* delta-H3AlO3, -1% (001) biaxial strain: DFT-PBE E(ε) − E(0) 1.333 meV/atom, mean biaxial stress (tension positive) -2.537 GPa
* orthorhombic AgNbZrLi in Pmm2, +2% (100) biaxial strain: DFT-PBE maximum distance from Li to its first-shell neighbors 3.292 Å, out-of-plane strain ε_⊥ for the (100) orientation -1.146 %
* Sb2Se3, sheet, +1% biaxial strain in its plane: SevenNet-0 (machine-learned potential) E(ε) − E(0) 0.645 meV/atom, mean in-plane stress (σ_xx + σ_yy)/2 (negative in compression) 0.221 N/m
* Co2FeMg in Fm-3m: revPBE D(E) averaged from about 0.2 eV below to about 0.2 eV above E_F 0.827 states/eV per atom, mean Fermi velocity ⟨v_F⟩ 2.526 10⁵ m/s, spin polarisation in the vicinity of the Fermi level -54.09 %, highest spin magnetic moment among all atomic sites 2.689 Bohr magnetons